Calculated properties

GeSi4 (I-4m2, #119)
functional: LDA
V/N: 20.0 Å³/atom

Ta7Mo (P4/mmm, #123), biaxially strained by -1% in the (001) plane
functional: SevenNet-0 (machine-learned potential)
V/N: 17.8 Å³/atom